- thermal ALD of Ru on Ru(0001) from Ru(C6H6)(tmm), then O2, doses: 10 Pa for 2 s then 100 Pa for 10 s, with 5 s purges, tmm: trimethylenemethane: a mean-field microkinetic model on optB88-vdW//rev-vdW-DF2 (worse than guessing on published processes) (remark: this model missed its lab check; the model has no sink for the precursor's carbon, so any that stays limits growth; no sign that the precursor is stable) highest temperature of the ALD window (scanned from 50 to 400 °C) 400 °C